First-principles data

Crystal & Case & Theory & Remark & Result \\
\hline
amorphous SiO₂ with 4.1 OH/nm² & band of the C-H stretch of CH bonded to two C and Hf (5 modes per cell) at the reacting site after the step O-H* + O-Hf(C5H5)(NMe2)2* → (O)2Hf(C5H5)(NMe2)* + HNMe2 (earlier: HfCp(NMe2)3 binds at O-H and loses NMe2 as HNMe2), A_cell = 1.5 nm² & r2SCAN+rVV10 & one small patch, and a learned potential made the glass; the product may have lower forms & mean length of the stretching bonds 1.082 Å; Cartesian force constant between the bond's two atoms (along the bond) 33.6 eV/Å² \\
Si(100)-(2×1), with one H on each dimer atom & band of the N-C stretch of CH2 bonded to C and N (mixed with the N-C stretch of CH3 bonded to N; skeletal bend at Hf bonded to three N and Si; the higher in wavenumber of 2 such; 3 modes per cell) at the reacting site after the step Si-H* + Hf(NEtMe)4 → Si-Hf(NEtMe)3* + HNEtMe, 1.2 nm² cell & rev-vdW-DF2 & the product may have lower forms & mean length of the stretching bonds 1.458 Å \\
β-Si₃N₄(0001) (NH₂: 6.0 nm⁻², NH: 6.0 nm⁻²) & band of the symmetric N-H stretch of hydrogen-bonded NH2 bonded to Si (the lower in wavenumber of 2 such; 2 modes per cell) at the reacting site after the step N-MoF5* + N2H4 → N-MoF4(NHNH2)* + HF (earlier: MoF6 binds at N-H and loses F as HF; one surface proton had also moved), A_cell = 1.5 nm² & r2SCAN+rVV10 & the product may have lower forms & mean length of the stretching bonds 1.015 Å; Cartesian force constant between the bond's two atoms (along the bond) 40.5 eV/Å²; hydrogen-bond length from H to F or N 2.13 Å \\
AlN(101̄0) surface with each top-layer Al capped by one NH₂ and each top-layer N by one H & band of the N-H stretch of hydrogen-bonded NH bonded to three Al (one mode per cell) at the reacting site after the step N-H* + MoO2Cl2 → N-MoO2Cl* + HCl, A_cell = 0.9 nm² & rev-vdW-DF2 & the product may have lower forms & mean length of the stretching bonds 1.044 Å \\